Simulation summary

Task: estimate the PET-OMAD-S (machine-learned potential) result for ordered CaTe$_{0.75}$S$_{0.25}$ (Pm$\bar{3}$m).
Answer: formation energy referenced to the Fm$\bar{3}$m phases of CaS and CaTe 76.25 meV per atom